{"formula": "Cs4H2ClBr", "sg": "P2/m", "case": "at 6 GPa", "xc": "HSE06+BSE", "binding energy of the first direct exciton [eV]": 0.534, "index of refraction at 589 nm (excitons included)": 1.960}
{"formula": "Sr3Sc2O6", "sg": "No. 139", "case": "(001) plane strained biaxially by +1.2%", "xc": "HSE06+BSE", "binding energy of the first direct exciton [eV]": 0.724, "index of refraction at 589 nm (excitons included)": 1.979}
{"formula": "nitrogen dioxide", "sg": "No. 2", "case": "8 GPa", "xc": "HSE06+BSE", "binding energy of the first direct exciton [eV]": 2.761}
{"formula": "selenium dioxide", "sg": "No. 41", "xc": "G0W0+BSE", "binding energy of the first direct exciton [eV]": 1.633, "optical gap (lowest bright exciton) [eV]": 3.268, "index of refraction at 589 nm (excitons included)": 2.000, "measured": "SeO2 (P42/mbc): refractive index 1.76 (at 589 nm)"}